DFT results

When an N atom (bonded to 2 C and Si, and to Hf of the surface; one of 2 alike) of intact adsorbed SiH(NMe2)3 on clean monoclinic HfO2(-111) surface (surface concentration Γ = 0.76 nm⁻²) is calculated with HSE06 ΔSCF on r²SCAN+rVV10 geometries (remark: its lab check passed, but had no case like this), the N 1s binding energy (referenced to the vacuum level of the adsorbate-free surface, calibrated to one measured line) is 404.01 eV.

When an N atom (in a molecule with no bond to the surface; bonded to 2 N) of intact adsorbed benzotriazole on Ru(0001) with 1 ML of H in fcc sites (surface concentration Γ = 0.99 nm⁻²) is calculated with r²SCAN ΔSCF on r²SCAN+rVV10 geometries (remark: its lab check passed, but had no case like this; a charge-transfer final state, so the main line may lie higher), the N 1s core-level binding energy (CLBE, Fermi-level reference, aligned to one measured peak) is 399.62 eV.